In experiments on BaTiO3 (tetragonal, P4mm), the band gap is 3.3 eV.
Q: What does DFT-r2SCAN give for BaTiO₃ (Amm2)?
A: The computed bandgap is 2.55 eV.

Task: estimate the DFT-PBE result for NbTi₂Si₆ (C222) (uniaxial strain ∥ [010]: +0.75%).
Answer: computed bandgap 0.00 eV

Q: What does HSE06@PBE give for In2SeS (R3m) (-0.75% uniaxial strain along [0001])?
A: The computed bandgap is 1.05 eV.

Task: estimate the B3LYP result for Sn₃ZnO₄ (Fmm2).
Answer: computed bandgap 2.43 eV

Q: What does GLLB-SC give for SnSi₂O₆ (C2) ((001) biaxial strain, ε = +1.6%)?
A: The computed bandgap is 6.42 eV.

Q: What does HSE06@PBE give for AgSbSeTe (P3m1) ((0001) biaxial strain, ε = +1%) (remark: doubtful: the step to a band edge, which was taken from another method's bands, may not hold here)?
A: The computed bandgap is 0.53 eV.

Measurements on PbF2 (Fm-3m) find a band gap of 5.0 eV (cubic).
Task: estimate the DFT-PBEsol result for PbF2 (Fm-3m) (started as Aea2).
Answer: computed bandgap 4.31 eV

Task: estimate the DFT-r2SCAN result for K₃TaSb₂O₉ (P-3m1).
Answer: computed bandgap 2.21 eV

In the lab, unstrained ZrO2 (phase not stated) shows a band gap of 5.8 eV.
Task: estimate the rVV10 result for polar orthorhombic ZrO₂ (uniaxial strain ∥ [001]: +2.4%).
Answer: computed bandgap 3.81 eV

Task: estimate the HSE06@PBE result for ReNa₂Cl₆ (R-3) (remark: not the ground state).
Answer: computed bandgap 2.71 eV

Q: What does LAK give for TaW₄C₅ (P-6m2)?
A: The computed bandgap is 0.00 eV.

Task: estimate the HSE06@PBE result for PbGe3Te4 (Cm).
Answer: computed bandgap 0.90 eV